First-principles data

LaMnF6 (Pnma) by r²SCAN+U => formation energy from the elements -3.60 eV atom⁻¹
ReBrCl3 (Pbca) by r²SCAN+rVV10 => formation energy from the elements -0.76 eV atom⁻¹
Ga2 Ge1 Te4 (P1) by r²SCAN+rVV10 => formation energy from the elements -0.28 eV atom⁻¹
Ag1 Al1 Mn2 Te4 (P-4m2) by r²SCAN+rVV10 => formation energy from the elements -0.42 eV atom⁻¹
Al2 Mo3 N6 (P6_322) by r2SCAN => cell volume per atom 9.6 Å^3/atom
O6 Sn1 Sr2 W1 (P2_1) by r2SCAN => cell volume per atom 14.8 Å^3/atom
As4 Ba3 Mn4 Te5 Zn4 (P4_2/mmc) by r²SCAN+rVV10 => maximum local magnetic moment 3.95 μB, spontaneous magnetization 0.00 T, energy of the lowest non-ferromagnetic order relative to the ferromagnetic state -434 meV per magnetic atom
nitronium nitrate (nitric anhydride) (P6_3/mmc), NSP calculation by r²SCAN+rVV10 => crystal density 2.27 g cm⁻³, cohesive energy 3.58 eV atom⁻¹; vs lab value: N2O5 (solid, P63/mmc): density 2000 kg/m³ (298 K)
As1 C1 Cr3 (Cmcm) by PBEsol => G 113 GPa, E 290 GPa
Sc3WO6 (R3) by r²SCAN+U => G 68 GPa, E 180 GPa
Cu6 Ge6 Lu1 Y5 (P3m1), NSP calculation by r²SCAN+rVV10 => formation energy from the elements -0.77 eV atom⁻¹
B13 O6 S9 (P3) by r²SCAN+rVV10 => cell volume per atom 12.7 Å^3/atom
BaLaCu2O4 (Pmma) by HSE06 => theoretical energy band gap 1.56 eV
Al11 In6 Mn3 O36 Sc4 (P321) by r2SCAN => noncollinear (NCL) energy gain ΔE vs. the lowest collinear (CL) state 15.5 meV per magnetic atom, frozen-geometry noncollinear (NCL) energy gain 16.7 meV per magnetic atom, noncoplanar energy gain ΔE vs. the lowest collinear or coplanar spin arrangement 0.0 meV per magnetic atom, stabilisation energy of the lowest-energy order found (collinear or non-collinear) with respect to the candidate's own magnetic order 15.5 meV per magnetic atom, spin-spin angle θij of the nearest noncollinear pair 120 degrees, net moment per magnetic atom from an unconstrained noncollinear calculation 0.00 μB
F4 Fe3 Ga1 O4 (Pm) by r²SCAN+U => G 59 GPa, E 158 GPa
N6 Nb1 Si2 Ta1 (P2_1/c) by r2SCAN => cell volume per atom 11.1 Å^3/atom
Mn1 Sb2 Ti5 (I4/mcm) by r2SCAN => crystal density 6.31 g cm⁻³, energy relative to competing phases 4 meV per atom, cohesive energy 4.41 eV atom⁻¹, DOS(EF) 0.93 per eV per atom
Mn2 Mo1 O6 (Pbcn) by r2SCAN => formation energy from the elements -2.05 eV atom⁻¹
Ti2S3 (Cmc21) by r²SCAN+rVV10 => formation energy from the elements -1.63 eV atom⁻¹
Bi1 Ge1 Te1 (P-3m1) by vdW-DF3-opt2 => theoretical energy band gap 0.00 eV
niobium(IV) telluride (P6_3/mmc) by the RPA on formation and cohesion (on r²SCAN's orbitals) => RPA energy of formation ΔEf -0.52 eV atom⁻¹, E_coh (RPA) 4.32 eV atom⁻¹
Cs2 K1 Mg3 P3 (P4/nmm) by r²SCAN+rVV10 => net magnetization 0.00 μB/atom
SrZnAl2S5 (P212121) by r2SCAN => crystal density 2.97 g cm⁻³, energy relative to competing phases 103 meV per atom, cohesive energy 4.24 eV atom⁻¹
Ba1 Ge1 Ra1 (F-43m) by r2SCAN => crystal density 5.38 g cm⁻³, cohesive energy 2.98 eV atom⁻¹
Mo5 S12 (P622) by rev-vdW-DF2 => maximum local magnetic moment 0.93 μB, spontaneous magnetization 0.00 T, energy of the lowest non-ferromagnetic order relative to the ferromagnetic state -39 meV per magnetic atom
Ho1 Sn1 Ti3 (Pmma) by r2SCAN (remark: 4f moments left out) => net magnetization 0.14 μB/atom
Cr6 Li5 O12 (C2/c) by r²SCAN+U => crystal density 4.30 g cm⁻³, energy relative to competing phases 29 meV per atom, DOS(EF) 0.08 per eV per atom
Ba3 N4 Sn3 (C2/m) by r2SCAN => theoretical energy band gap 0.00 eV
LaTiCuSi (Pmmm), no spin by r2SCAN => crystal density 5.68 g cm⁻³, cohesive energy 4.80 eV atom⁻¹, DOS(EF) 0.873 per eV per atom
Ag2NiCl6 (C2/m) by r²SCAN+U => crystal density 3.72 g cm⁻³, energy relative to competing phases 30 meV per atom
Ca2SnI3 (P3m1), gap: HSE06, wavelength: 589, thickness: 500 by an independent-particle absorption spectrum (r²SCAN+rVV10, shifted to HSE06's gap) => theoretical blueshift of the optical absorption onset from the electronic band gap 0.42 eV, index of refraction at 589 nm 2.98, birefringence at 589 nm 0.616
Al1 Fe3 Ti2 (P6_3/mmc), (20-23) face by r2SCAN => surface formation energy 2.56 J/m2